Calculated properties

According to DFT (r2SCAN), an O atom (bonded to 2 In, 1 Ga and 1 Zn; 3.26 Å from the defect) at an O vacancy (charge 0; the missing O was bonded to 1 Ga and 3 Zn; nearest metals Zn at 1.7 Å, Zn at 1.8 Å, Ga at 1.8 Å, Zn at 2.6 Å and In at 3.4 Å) in amorphous InGaZnO4 (remark: such values missed their lab check; a learned potential made the glass; the sign means little, as η is near 1) has a ¹⁷O QCC (C_Q) of -1.06 MHz and a quadrupole asymmetry parameter η of 0.92.